DFT results

Cs₂Pd₂CoS₄ (space group Fmmm)
functional: r2SCAN+rVV10
remark: doubtful
hole mass (harmonic mean over directions): 2.788 m_e

AgAuInBS4 (space group I-4)
functional: DFT-HSE06
hole mass (harmonic mean over directions): 0.752 m_e

CsIrTe₂ (space group P-3m1)
functional: DFT-r2SCAN
remark: doubtful: two programs disagree under PBEsol
hole mass (harmonic mean over directions): 1.202 m_e

K₃Bi₃Te₂SSe₃ (space group Cm)
functional: DFT-PBEsol
remark: doubtful
hole mass (harmonic mean over directions): 0.717 m_e

Cd4MgTe5 (space group I-4m2)
functional: TASK
hole mass (harmonic mean over directions): 0.334 m_e

Ca₂As₃PN₈ (space group P1)
functional: r2SCAN+D4
hole mass (harmonic mean over directions): 1.422 m_e

NbOIBr2 (space group C2)
functional: optB88-vdW
hole mass (harmonic mean over directions): 1.911 m_e

Li₂ScTlS₂Se₂ (space group P1)
functional: DFT-PBEsol
remark: doubtful
hole mass (harmonic mean over directions): 1.141 m_e